* tetragonal Mo5Ru (No. 123): r²SCAN formation energy per atom 0.1 eV per atom
* orthorhombic ordered Ba0.5Ca0.5Al2Se2Te2 (No. 21): r²SCAN formation energy per atom -1.2 eV per atom
* rhombohedral Hf5Ga2N3 (No. 166): SOGGA (remark: doubtful: it includes the strain energy of another functional's geometry) formation energy per atom -1.4 eV per atom
* rhombohedral NiSbSn (No. 166): DFT-LDA formation energy per atom -0.2 eV per atom
* BaNi2Si (Pmmn): MACE-MPA-0 (machine-learned potential) formation energy per atom -0.4 eV per atom
* orthorhombic YbFO: HSE (remark: doubtful: it includes the strain energy of another functional's geometry) formation energy per atom -2.4 eV per atom
* InBNP (C2/m): rev-vdW-DF2 formation energy per atom -0.1 eV per atom
* rhombohedral TaRu3O8 (No. 148): r²SCAN formation energy per atom -1.5 eV per atom
* orthorhombic Sr2TiSnO6 (No. 25): LAK (remark: doubtful: it includes the strain energy of another functional's geometry) formation energy per atom -3.0 eV per atom
* tetragonal RuCo2Ir2ZnGa2 (No. 99): HSE formation energy per atom -0.3 eV per atom
* trigonal Ca3CdNb2O9 (No. 164): r²SCAN formation energy per atom -2.8 eV per atom
* monoclinic Bi2YS4Cl (No. 12): GGA-PBEsol formation energy per atom -1.1 eV per atom